Computed values

amorphous oxide of Ga and Zn in the atomic ratio 1:5, O atom (neighbours Ga at 1.87 Å (which has 4 O), Zn at 1.96 Å (4 O), Zn at 2.02 Å (3 O), Zn at 2.26 Å (4 O); 2.62 Å from the defect) at an O vacancy (charge 0; the missing O was bonded to 1 Ga and 2 Zn; nearest metals Ga at 1.5 Å, Zn at 1.5 Å, Zn at 1.8 Å, Ga at 3.1 Å and Zn at 3.2 Å) by LAK with a full core hole on r²SCAN geometries (remark: such values missed their lab check; a learned potential made the glass) => shift of the onset of the O K-edge absorption (relative to the same atom without the defect) -0.07 eV, shift of the centroid of the O K-edge absorption (relative to the same atom without the defect) -0.14 eV
bare Ir(111), surface Ir atom (bonded to 9 Ir, and to I of the adsorbate; 0.1 Å above the adsorbate-free surface's top heavy atom) beside intact adsorbed HI, coverage 0.98 per nm² by PBEsol ΔSCF on r²SCAN+rVV10 geometries (remark: its lab check passed, but had no case like this; at best metastable, as a reacted form is lower) => core-level Ir 4f7/2 binding energy (from the Fermi level, calibrated to one measured line) 60.58 eV, core-level Ir 4f7/2 binding-energy shift (relative to the substrate's own line) -0.23 eV
a-InGaZnO (In:Ga:Zn = 1:4:1), O atom (bonded to 1 In, 1 Ga and 1 Zn at 1.82 to 2.11 Å), no defects, quench #4 by r²SCAN with semicore states (remark: such values missed their lab check; a learned potential made the glass) => quadrupole coupling C_Q of ¹⁷O 6.25 MHz
cubic diamond (C), magnesium interstitial defect (Mg$_\text{i}$), defect charge -2, concentration 1e20 cm⁻³, carrier-phonon scattering not included by r²SCAN + T-matrix and Boltzmann transport (remark: this method missed its lab check on dopants that give free carriers) => reduction of the lattice thermal conductivity at 300 K 81 %, added thermal resistivity at 300 K 1.8 m K/kW